Within r2SCAN+rVV10, CsAgCu2Cl4 (I222) is found to have a hole effective mass along [010] of 1.5 m_e, a hole effective mass along c of 2.1 m_e and a hole effective mass along the a axis of 3.6 m_e. Within r2SCAN+rVV10, C8H18Cl6N10P6 (P-1) is found to have an effective hole mass 15° away from the [110] direction of 8.2 m_e, an effective hole mass 6° away from the [1−10] direction of 20 m_e and a hole eff. mass (16° from ab-plane normal) of 28 m_e.